{"formula": "6-layer WS2 in AbA BcB AbA CaC AbA BcB stacking", "case": "site order: bottom to top, uppercase = anion", "xc": "DFT (LDA)", "remark": "not checked against measurements", "⟨φ⟩_2 − ⟨φ⟩_1 (layer averages of the electrostatic potential at the atoms, numbered from the lowest layer) [mV]": -65.9, "⟨φ⟩_3 − ⟨φ⟩_2 (layer averages of the electrostatic potential at the atoms, numbered from the lowest layer) [mV]": 77.4, "⟨φ⟩_4 − ⟨φ⟩_3 (layer averages of the electrostatic potential at the atoms, numbered from the lowest layer) [mV]": 78.0, "⟨φ⟩_5 − ⟨φ⟩_4 (layer averages of the electrostatic potential at the atoms, numbered from the lowest layer) [mV]": -78.1, "⟨φ⟩_6 − ⟨φ⟩_5 (layer averages of the electrostatic potential at the atoms, numbered from the lowest layer) [mV]": -91.3}
{"formula": "a 5-layer stack of H-MoTe2 in AbA BcB AbA BcB CaC stacking", "case": "sites lettered from the bottom, anions in capitals", "xc": "rev-vdW-DF2 with spin-orbit coupling", "remark": "not checked against measurements", "⟨φ⟩_2 − ⟨φ⟩_1 (layer averages of the electrostatic potential at the atoms, numbered from the lowest layer) [mV]": -45.2, "⟨φ⟩_3 − ⟨φ⟩_2 (layer averages of the electrostatic potential at the atoms, numbered from the lowest layer) [mV]": 51.8, "⟨φ⟩_4 − ⟨φ⟩_3 (layer averages of the electrostatic potential at the atoms, numbered from the lowest layer) [mV]": -56.4, "⟨φ⟩_5 − ⟨φ⟩_4 (layer averages of the electrostatic potential at the atoms, numbered from the lowest layer) [mV]": -65.6}
{"formula": "a 4-layer stack of GaS in AbbA BccB AbbA BaaB stacking", "case": "sites lettered from the bottom, anions in capitals", "xc": "rev-vdW-DF2 with spin-orbit coupling", "remark": "not checked against measurements", "⟨φ⟩_2 − ⟨φ⟩_1 (layer averages of the electrostatic potential at the atoms, numbered from the lowest layer) [mV]": -8.8, "⟨φ⟩_3 − ⟨φ⟩_2 (layer averages of the electrostatic potential at the atoms, numbered from the lowest layer) [mV]": 16.8, "⟨φ⟩_4 − ⟨φ⟩_3 (layer averages of the electrostatic potential at the atoms, numbered from the lowest layer) [mV]": -7.0}
{"formula": "5L MoSe2 with AbA/CaC/BcB/CaC/AbA stacking", "case": "site order: bottom to top, uppercase = anion", "xc": "rev-vdW-DF2", "remark": "not checked against measurements", "⟨φ⟩_2 − ⟨φ⟩_1 (layer averages of the electrostatic potential at the atoms, numbered from the lowest layer) [mV]": 63.4, "⟨φ⟩_3 − ⟨φ⟩_2 (layer averages of the electrostatic potential at the atoms, numbered from the lowest layer) [mV]": 52.7, "⟨φ⟩_4 − ⟨φ⟩_3 (layer averages of the electrostatic potential at the atoms, numbered from the lowest layer) [mV]": -52.7, "⟨φ⟩_5 − ⟨φ⟩_4 (layer averages of the electrostatic potential at the atoms, numbered from the lowest layer) [mV]": -63.4}
{"formula": "6-layer stack of BN in Ab Bc Ca Bc Ab Bc stacking", "case": "site order: bottom to top, uppercase = anion", "xc": "rev-vdW-DF2 with spin-orbit coupling", "remark": "not checked against measurements", "⟨φ⟩_2 − ⟨φ⟩_1 (layer averages of the electrostatic potential at the atoms, numbered from the lowest layer) [mV]": 163.0, "⟨φ⟩_3 − ⟨φ⟩_2 (layer averages of the electrostatic potential at the atoms, numbered from the lowest layer) [mV]": 137.4, "⟨φ⟩_4 − ⟨φ⟩_3 (layer averages of the electrostatic potential at the atoms, numbered from the lowest layer) [mV]": -136.0, "⟨φ⟩_5 − ⟨φ⟩_4 (layer averages of the electrostatic potential at the atoms, numbered from the lowest layer) [mV]": -138.1, "⟨φ⟩_6 − ⟨φ⟩_5 (layer averages of the electrostatic potential at the atoms, numbered from the lowest layer) [mV]": 103.0}